Calculations on RbKNaAs (space group P63mc) with PET-OMAD-S (machine-learned potential) yield an elastic constant C44 of 9.00 GPa, a Poisson's ratio (Hill average) of 0.228, a longitudinal speed of sound in a polycrystal of 3.225 km/s, a transverse speed of sound in a polycrystal of 1.915 km/s and an elastic Debye temperature of 195.7 K. Calculations on Rb5AgSOTe (space group P4mm) with SevenNet-l3i5 (machine-learned potential) yield an elastic constant C44 of 0.60 GPa and a Poisson's ratio (Hill average) of 0.411. Calculations on InPbSb2 (space group R-3m) with PET-OMat-S (machine-learned potential) yield an elastic constant C44 of 25.52 GPa, a Poisson's ratio (Hill average) of 0.372, a longitudinal speed of sound in a polycrystal of 3.053 km/s, a transverse speed of sound in a polycrystal of 1.379 km/s and an elastic Debye temperature of 147.8 K. With PET-OMAD-S (machine-learned potential), we obtain for Sc3InY2N6 (space group P3m1) an elastic constant C44 of 108.4 GPa, a Poisson's ratio (Hill average) of 0.230, a longitudinal speed of sound in a polycrystal of 7.766 km/s, a transverse speed of sound in a polycrystal of 4.598 km/s and an elastic Debye temperature of 655.0 K.